DFT results

1. bare TiN(100), I atom (in I3Si; bonded to Si) of reacted SiI4 (split into I3Si (on Ti) and I (on Ti)), coverage 0.86 per nm²: RPBE ΔSCF on r²SCAN+rVV10 geometries (remark: not checked against measurements; other products may be lower; a charge-transfer final state, so the main line may lie higher) ΔBE(I 3d5/2) vs. I bonded to Si in SiI$_{4}$(g) (adsorbate-free surface work function Φ added) -3.65 eV
2. Ge(100)-(2×1), with one OH and one H on each dimer, and every OH on the same side of the row, I atom (bonded to Ge of the surface) of reacted SiH2I2 (split into H3IO2Si (with H2O2 from the slab, with no bond to the surface), H (on Ge) and I (on Ge)), coverage 0.78 per nm²: PBEsol ΔSCF on r²SCAN+rVV10 geometries (remark: not checked against measurements; other products may be lower) I 3d5/2 core-level shift (CLS) from the line of I bound to Si in gas-phase SiH$_{2}$I$_{2}$ -2.33 eV